Simulation summary

Crystal & Functional & Remark & Result \\
\hline
amorphous Si95Ti5 oxide & DFT (r2SCAN) & a learned potential made the glass & formation energy -2.934 eV/atom \\
amorphous Zr–Hf–O–N (20.6 at.% Zr, 14.9 at.% Hf, 51.6 at.% O and 12.9 at.% N) & DFT (r2SCAN) & a learned potential made the glass & static dielectric constant 23.8 \\
amorphous GeAsTeSe (atomic ratio Ge:As:Te:Se = 25:32:28:15) & r2SCAN with HSE06's shift & a learned potential made the glass; this method failed a lab check: Tauc gap, between like materials & calculated Tauc gap 0.710 eV \\
amorphous arsenic-tellurium-selenium-sulfur (43 at.% As, 30 at.% Te, 17 at.% Se and 10 at.% S) & r2SCAN+rVV10 & a learned potential made the glass & density 4.788 g/cm³; Young's modulus 18.9 GPa; mean coordination 2.45; mean bond length 2.523 Å; formation energy 0.0430 eV/atom \\
amorphous In–Mg–Ge–Zn–O (23 at.% In, 8.6 at.% Mg, 6.6 at.% Ge, 2.9 at.% Zn and 59 at.% O) & DFT (r2SCAN) & a learned potential made the glass & static dielectric constant 14.0 \\
amorphous Zn–In–Sn–O (19.7 at.% Zn, 11.7 at.% In, 10.5 at.% Sn and 58.2 at.% O) & DFT (r2SCAN) & a learned potential made the glass & static dielectric constant 14.0 \\
amorphous Ge49Se51 & r2SCAN+rVV10 & a learned potential made the glass & density 4.755 g/cm³; Young's modulus 29.5 GPa; mean coordination 2.99; mean bond length 2.493 Å; formation energy -0.127 eV/atom \\
amorphous GeSbTeSe (atomic ratio Ge:Sb:Te:Se = 6:29:45:20) & r2SCAN with HSE06's shift & a learned potential made the glass & refractive index at 1550 nm 4.376 \\